Calculated properties

An Al-on-Si substitution adjacent to an Al-on-Si substitution in Si2N2O (space group Cmc21, no. 36) was studied in PBE0, where its transition level above valence band (+1/0) equals 0.39 eV, its transition level above valence band (0/-1) equals 1.11 eV and its transition level above valence band (-1/-2) equals 2.41 eV. A K self-interstitial in K3BAs2 (space group C2/c, no. 15) was studied in HSE, where its transition level above valence band (+1/0) equals 1.96 eV and its transition level below conduction band (+1/0) equals 0.14 eV. Within HSE, an Y-on-Al substitution adjacent to a vacant O site in sapphire (Al2O3) is found to have a transition level above valence band (-1/-2) of 7.84 eV and a transition level below conduction band (-1/-2) of 0.26 eV. An O self-interstitial in Lu2Si2O7 (space group C2/m, no. 12) was studied in r2SCAN with HSE06 band edges (remark: further charges may be stable), where its transition level above valence band (+2/+1) equals 0.35 eV, its transition level below conduction band (+2/+1) equals 6.19 eV, its transition level above valence band (+1/0) equals 1.19 eV, its transition level below conduction band (+1/0) equals 5.35 eV, its transition level above valence band (0/-2) equals 2.60 eV and its transition level below conduction band (0/-2) equals 3.93 eV. Within HSE, F on O's site next to a vacancy of O in monoclinic ZrO2 (space group P21/c) is found to have a transition level above valence band (0/-1) of 5.05 eV and a transition level below conduction band (0/-1) of 0.15 eV. A F-on-Te substitution in Bi2TeS2 (space group R3m, no. 160) was studied in DD-RSH-CAM, where its transition level above valence band (+1/0) equals 1.08 eV and its transition level below conduction band (+1/0) equals 0.00 eV. Within r²SCAN, a Na-on-Ca substitution adjacent to an O-on-F substitution in alpha-CaF2 (remark: the host may rearrange around Na_Ca–O_F(+1)) is found to have a transition level above valence band (+2/+1) of -0.20 eV. Within DD-RSH-CAM, a vacant F site in MgGaF5 (space group C2221, no. 20) (8c site (0.2, 0.1, 1.0)) (remark: further charges may be stable) is found to have a transition level above valence band (+1/0) of 9.69 eV, a transition level below conduction band (+1/0) of 3.16 eV, a transition level above valence band (0/-1) of 9.83 eV and a transition level below conduction band (0/-1) of 3.02 eV. A Fe-on-Zn substitution in ordered Cd0.8Zn0.2Se (space group R3m, no. 160) was studied in HSE, where its transition level above valence band (+1/0) equals 0.16 eV and its transition level below conduction band (+1/0) equals 1.41 eV. Within HSE, B vacancy in Sr2BN2F (space group Pnma) is found to have a transition level above valence band (-1/-3) of 3.74 eV and a transition level below conduction band (-1/-3) of 0.00 eV. Within DD-RSH-CAM, interstitial N in wurtzite ZnO (remark: further charges may be stable) is found to have a transition level above valence band (+3/+1) of 1.16 eV, a transition level below conduction band (+3/+1) of 2.76 eV, a transition level above valence band (+1/0) of 3.11 eV and a transition level below conduction band (+1/0) of 0.82 eV. Within HSE, S on P's site in CdSbP (space group C2) is found to have a transition level above valence band (+1/0) of 0.71 eV and a transition level below conduction band (+1/0) of 0.00 eV. Within HSE, a vacant Cd site in ordered Mg0.2Cd0.8S (space group R3m, no. 160) (crystallographic site 3a located at 0, 0, 0.8) (remark: further charges may be stable) is found to have a transition level above valence band (+4/+2) of 0.08 eV, a transition level below conduction band (+4/+2) of 2.30 eV, a transition level above valence band (+2/0) of 0.75 eV, a transition level below conduction band (+2/0) of 1.64 eV, a transition level above valence band (0/-2) of 1.16 eV and a transition level below conduction band (0/-2) of 1.23 eV. Within r²SCAN, interstitial Li in m-HfO2 (remark: some electrons of Li_i(-1) may be the host's own) is found to have a transition level above valence band (+1/-1) of 4.61 eV. Within HSE, interstitial H in Tb3CuSnS7 (space group P63, no. 173) (remark: 4f levels left out) is found to have a transition level above valence band (+1/-1) of 1.90 eV and a transition level below conduction band (+1/-1) of 0.66 eV. Within r2SCAN with HSE06 band edges, interstitial La in La2W2O9 (space group P-1) is found to have a transition level above valence band (+3/+2) of 3.47 eV and a transition level below conduction band (+3/+2) of 1.01 eV.